r²SCAN+D3(BJ) gives a sheet of WMo2S6 (Cm) (2 layers) an electron effective mass m* of 0.39 m_e.
mBEEF gives BiBaLi (No. 194) an electron effective mass m* of 0.36 m_e.